First-principles data

## (100) face of bare copper, ordered monolayer of the phosphonic acid C10H6F17O3P (R-PO(OH)2 → RPO3H* + ½ H2, R = 1H,1H,2H,2H-perfluorodecyl), molecules packed at 2.63 per nm², 1 to a cell
BEEF-vdW on rev-vdW-DF2 geometries results
remark: not checked against measurements
reaction energy per molecule relative to the uncoated surface and gas-phase molecules (negative = favorable): -2.05 eV
work function of the bare surface: 4.73 eV